With r²SCAN, we obtain for Ni₃ZrSi₂ (C2/m) (remark: metallic, and in good metals electrons carry most of the heat) a ratio of bulk modulus to shear modulus of 2.16, a speed of longitudinal sound waves of 6.71 km s⁻¹, a transverse sound velocity of 3.59 km s⁻¹, an average sound velocity of 4.01 km s⁻¹, a Θ_D of 508 K and a κ_L,min of 1.4 W m-1 K-1.